A complex of a Zn monovacancy and a F-for-O substitution in B4 ZnO (+1 charge state, spin-1, near-Cs symmetry) was studied in HSE06, where its total fluorine spin population equals 0.00 electrons, its total oxygen spin population equals 1.96 electrons and its total zinc spin population equals 0.04 electrons.